At the r²SCAN+D3(BJ) level, Sb2ScBiSe3Te3 in Pm, No. 6 shows a ρ of 6.224 g/cm3, an average distance from each atom to its closest neighbor of 2.836 Å, a lattice constant a of 7.245 Å, a lattice constant b of 4.123 Å, a cell parameter along the c axis of 20.09 Å and a lattice angle β of the conventional cell of 96.64 degrees.
At the r²SCAN-L level, AlCuNiNb in F-43m, No. 216 shows a density of states within about 0.4 eV of the Fermi energy of 0.557 states/eV per atom.
At the PET-OMat-S (machine-learned potential) level, a neutral lead vacancy defect (next to 2 S and 4 Se) in SnPb3S2Se2 in Cmmm, No. 65 (32-site supercell, all Δμ = 0 relative to the elemental phases) shows an E_f of 1.25 eV.
According to DFT-HSE06, the (100) face of HfScMg in P4/nmm, No. 129 (film thickness 11.1 Å) has a workfunction of 3.23 eV.
At the DFT (LDA) level, AlGa5Sb6 in Pmm2, No. 25 shows a computed ε(lowest unoccupied) − ε(highest occupied) of 0.077 eV.
According to DSH, Pt2CuCa7O12 in C2, No. 5 (remark: doubtful) has a computed max. energy gap near EF of 5.408 eV.
According to mBEEF, a neutral iridium-on-zirconium antisite in Ir4ZrMg3 in Im-3m, No. 229 (32-site supercell, all Δμ = 0 relative to the elemental phases) (remark: doubtful: it includes the strain energy of another functional's geometry) has an E_f of 3.88 eV.
According to DFT-PBEsol, a neutral zirconium-on-bismuth antisite in Bi2FeZr6 in P31m, No. 157 (27 atoms per supercell) has a density of states within about 0.4 eV of the Fermi energy of 1.039 states/eV per atom.
According to DFT (LDA), a neutral phosphorus vacancy defect (next to 3 Ga and 1 In) in Ga5InP3As3 in Pmm2, No. 25 (24 atoms per supercell) (remark: doubtful) has a M_tot per cell of 0.003 μB and a largest local magnetic moment (spin contribution) of 0.000 μB.
At the r²SCAN+rVV10 level, a two-dimensional (2D) nanosheet of ordered Sb2Se0.5Te2.5 shows a CBM depth below vacuum of 4.25 eV.
At the MS1 level, Zr5Si3 in Fmmm, No. 69 shows a density of states within about 0.4 eV of the Fermi energy of 0.912 states/eV per atom.
At the SCAN+rVV10 level, strontium-site potassium in TaMgSrBaO6 in F-43m, No. 216 (on 1 of 4 sublattice sites) (remark: doubtful: it includes the strain energy of another functional's geometry) shows a ΔE_sub of 4.68 eV.
At the DFT-r2SCAN level, Zn2AgCu3Si2S8 in P1, No. 1 shows a mean atomic volume of 18.6 Å³ per atom.
At the DFT-r2SCAN level, the (100) surface of Ba2TaS2Se2 in I4/mmm (4.8 Å film) shows a surface energy per unit area of 0.52 J/m2.
At the r²SCAN+D3(BJ)-ATM level, the (010) face of wolframite-type NbGaO4 (film thickness 5.6 Å) (remark: doubtful: the cells may differ in a second way, such as a distortion that only some of them made, so their differences needn't come from the stated change) shows a CBM depth below vacuum of 3.69 eV.
At the vdW-DF2 level, MnFe2PtNi2 in P4mm (remark: not the ground state) shows a density of states within about 0.4 eV of the Fermi energy of 1.101 states/eV per atom, a degree of spin polarisation around EF of -40.04 % and a largest local magnetic moment (spin contribution) of 3.349 μB.
According to DFT-PBEsol, the (100) face of Al2Ag2La in P4/nmm, No. 129 (film thickness 6.6 Å) has a density of states within about 0.2 eV of the Fermi energy of 0.852 states/eV per atom.
According to vdW-DF2, the (100) face of AlInCu2Se4 in I-42m, No. 121 (film thickness 5.7 Å) has a computed band gap of 0.93 eV.
According to rev-vdW-DF2, a neutral aluminum-on-copper antisite in Al5Cu2 in R-3m, No. 166 (49-atom supercell, Al-rich conditions) (remark: doubtful: it includes the strain energy of another functional's geometry) has an E_f of 0.11 eV.
At the DFT-HSE06 level, S substituting for Se (site 2 of 2) in NaCrSe2 in R3m (1 in 14) shows a computed max. energy gap near EF of 1.383 eV, a computed ε(lowest unoccupied) − ε(highest occupied) of 1.383 eV, a M_tot per cell of 21 μB and a largest local magnetic moment (spin contribution) of 3.175 μB.
According to DFT-r2SCAN, the (110) face of NiPd2Co2 in I4mm, No. 107 (film thickness 3.7 Å) has a density of states within about 0.2 eV of the Fermi energy of 0.796 states/eV per atom, a degree of spin polarisation around EF of -66.24 % and a largest local magnetic moment (spin contribution) of 2.185 μB.
At the DFT-r2SCAN level, NiPd3 in P63/mmc, No. 194 shows a largest local magnetic moment (spin contribution) of 1.048 μB.
According to mBEEF, NbTiC in R3m, No. 160 has a density of states within about 0.4 eV of the Fermi energy of 0.679 states/eV per atom.
At the DFT-r2SCAN level, U2SbAsSe2 in P21/m, No. 11 shows a mean atomic volume of 24.7 Å³ per atom.
At the rigid-ion Morse (force field) level, Zn5MgO6 in C2/m, No. 12 shows a mean atomic volume of 9.1 Å³ per atom.
According to DFT-PBEsol, the (11-20) face of Al2Ta4CN in P-3m1, No. 164 (film thickness 7.5 Å) has a workfunction of 3.84 eV.
According to DFT-HSE06, the (10-10) face of ε-In2S3 (film thickness 7.6 Å) has an average distance from each atom to its closest neighbor of 2.467 Å, a film thickness t from the outermost nuclear positions of 7.119 Å and a minimum nearest-neighbour distance of 2.411 Å.
At the DFT-PBEsol level, the (100) face of Pd7Sc3 in C2/m, No. 12 (film thickness 14.1 Å) shows a workfunction of 3.74 eV.
According to DFT-PBEsol, a (110)-cut slab of RuNb2Te4 (approximately 11 Å thick, indexed in the ordered unit cell, with Se on the outermost Te sites) has a workfunction of 4.67 eV.
According to rev-vdW-DF2, a neutral carbon interstitial in MoTa8 in I4/mmm, No. 139 (27-site supercell, all Δμ = 0 relative to the elemental phases) (remark: doubtful: it includes the strain energy of another functional's geometry) has an E_f of -0.97 eV.
According to r²SCAN+rVV10, the (11-20) surface of CoOsF6 in R-3 (13.0 Å film) has an ionisation energy of 6.56 eV.
At the DFT-HSE06 level, the (11-20) face of Zn4SSe2Te in R3m, No. 160 (film thickness 8.0 Å) shows a computed lowest direct band-gap energy E_dir of 2.750 eV.